Simulation summary

DFT-PBEsol gives N segregated at the Σ5 (310)[001] symmetric tilt grain boundary in fcc Ir (1 solute atom per 0.94 nm²) (remark: the same calculation in r2SCAN missed its lab check) a segregation energy from interstitial solution in bulk iridium to the energetically most favourable site (negative if bound) of -1.68 eV.